Simulation summary

Ti2SiMoC4 in C2/m was studied in HSE06, where its atomic volume equals 9.6 Å^3/atom.

MgZnS2 in P-4m2 (-0.75% (001) biaxial strain) was studied in PBEsol (remark: without LO-TO splitting), where its maximum zone-center phonon frequency (no LO-TO splitting) equals 355 1/cm.

Within r2SCAN, La4RhAg2In in R-3m (+3% (0001) biaxial strain) is found to have a unit cell dimension a of 5.551 Å, a c lattice constant of 25.28 Å, a theoretical density of 7.306 g cm⁻³, a mean nearest-neighbor separation of 3.082 Å, a minimum first-shell distance around Ag of 3.193 Å and a distance from Ag to its farthest first-shell neighbor of 4.036 Å.

Within r2SCAN, CsLaS2 in R-3m (+0.8% (11-20) biaxial strain) (remark: doubtful) is found to have an electron band mass of 0.58 m_0.